Q: What does GGA-PBEsol give for palladium replacing germanium (PdGe) in zinc-blende Ge0.5Si0.5 [No. 216] (ordered model, neutral) (remark: rough, as its electronic state depends on the k-points; the force constants are rough)?
A: The stretching force constant between Pd and Si (the 4 nearest Si) is 7.2 eV/Å².